At the r2SCAN level, an indium-for-silicon substitution in Hf2Si [I4/mcm] (1 out of 8) shows a substitutional energy of 2.40 eV.
At the PBEsol+DMFT level, a slab model of the (001) surface of VFe2Pt2 (film thickness ca. 8 Å, Miller indices {110} referred to the underlying tetragonal lattice) shows a max. long-lived d moment (PM state) of 2.371 μ_B and a maximum equal-time d-shell moment of 2.670 μ_B.
According to BEEF-vdW, CsKSr2STe2 [Cm] has a mh* (harmonic average over directions) of 0.595 mₑ.
At the HSEsol level, Ca2Sc2Sb2P [I4/mmm] shows an electronic density of states near the Fermi level (within about 0.4 eV) of 0.544 states/eV per atom.
At the PBEsol level, the (11-20) surface of La2AsSb [P63/mmc] (4.4 Å film) shows a conduction band minimum below the vacuum level of 2.81 eV.
At the r2SCAN level, CaSb3 [C2/m] shows a lattice parameter a of 9.781 Å, a unit-cell parameter b of 8.471 Å and a c lattice constant of 6.377 Å.
At the PBEsol level, the L12 Pt3In (111) surface (11.5 Å thick film) shows an electronic density of states near the Fermi level (within about 0.2 eV) of 0.873 states/eV per atom.
At the BLYP level, ScPdCuSn [F-43m] (remark: doubtful: it includes the strain energy of another functional's geometry) shows a ΔEf of -0.48 eV/atom.